{"formula": "Se5Te3Ti2Zr2", "case": "ultrathin sheet", "xc": "PET-OMat-S (machine-learned potential)", "ΔH_f [eV per atom]": -1.05}
{"formula": "tetragonal tin monoxide", "case": "ultrathin sheet, 1-layer slab", "xc": "PBE+D3", "ΔH_f [eV per atom]": -1.12}
{"formula": "Al2AsP", "sg": "R3m", "xc": "PBE+D3(BJ)", "remark": "doubtful: it includes the strain energy of another functional's geometry", "ΔH_f [eV per atom]": -0.49}
{"formula": "ZnCd3Te3Se", "sg": "R3m", "xc": "r2SCAN+D3(BJ)", "ΔH_f [eV per atom]": -0.57}
{"formula": "Ge3Si2Sn", "sg": "Pmn2_1", "xc": "PET-OMAD-S (machine-learned potential)", "ΔH_f [eV per atom]": 0.05}
{"formula": "Cu2Ni2Ru", "sg": "C2/m", "xc": "SevenNet-l3i5 (machine-learned potential)", "ΔH_f [eV per atom]": 0.15}
{"formula": "Al3CuPtTi", "sg": "Amm2", "xc": "GGA-PBEsol", "ΔH_f [eV per atom]": -0.56}
{"formula": "Al3Ga2NP4", "sg": "Cm", "xc": "SevenNet-0 (machine-learned potential)", "ΔH_f [eV per atom]": -0.53}
{"formula": "NbSi8Ti4Zr3", "sg": "Pmm2", "xc": "AM05", "remark": "doubtful: it includes the strain energy of another functional's geometry", "ΔH_f [eV per atom]": -0.60}
{"formula": "gallium(II) sulfide", "sg": "R-3m", "lab value": "GaS (P63/mmc): formation enthalpy = -46.4 kcal/mol (298 K, combustion calorimetry)", "xc": "PBE+D3(BJ)", "ΔH_f [eV per atom]": -0.73}
{"formula": "AuCoFe2", "sg": "Pmmm", "xc": "PET-OMat-S (machine-learned potential)", "ΔH_f [eV per atom]": 0.08}
{"formula": "AgTaO3", "sg": "R-3c", "xc": "GGA-PBE", "ΔH_f [eV per atom]": -1.98}
{"formula": "Al2AsIn2Sb3", "sg": "Amm2", "xc": "PET-OMAD-S (machine-learned potential)", "ΔH_f [eV per atom]": -0.13}
{"formula": "SSe4Sn8Te3", "case": "ultrathin sheet", "xc": "LDA", "ΔH_f [eV per atom]": -0.23}
{"formula": "C2Hf5N3", "sg": "R-3m", "xc": "PET-MAD-S 1.6 (machine-learned potential)", "ΔH_f [eV per atom]": -1.66}
{"formula": "zirconium disilicide", "sg": "Cmcm", "lab value": "formation enthalpy = -159 kJ/mol (C49, 298 K)", "xc": "PET-OMAD-S (machine-learned potential)", "ΔH_f [eV per atom]": -0.76}
{"formula": "CaF4Hf2O4Zn", "sg": "Cm", "xc": "SevenNet-0 (machine-learned potential)", "ΔH_f [eV per atom]": -3.20}
{"formula": "Bi3SbTe6", "sg": "Cm", "xc": "rev-vdW-DF2", "ΔH_f [eV per atom]": -0.20}
{"formula": "MoP4Ta2W", "sg": "Cm", "xc": "r2SCAN+rVV10", "remark": "doubtful: it includes the strain energy of another functional's geometry", "ΔH_f [eV per atom]": -0.78}
{"formula": "GeSi3", "sg": "Imm2", "xc": "GGA-PBEsol", "ΔH_f [eV per atom]": 0.02}
{"formula": "HfTi2", "sg": "C2/m", "xc": "GGA-PBE", "remark": "doubtful: it includes the strain energy of another functional's geometry", "ΔH_f [eV per atom]": 0.08}
{"formula": "AgLi2P", "sg": "P6_3/mmc", "xc": "GGA-PBE", "ΔH_f [eV per atom]": -0.51}
{"formula": "Al5As3Ga6InSb9", "sg": "Cm", "xc": "PET-OMat-S (machine-learned potential)", "ΔH_f [eV per atom]": -0.19}
{"formula": "Hg4Mg3S4Te6Zn3", "sg": "Pm", "xc": "GGA-PBEsol", "ΔH_f [eV per atom]": -0.44}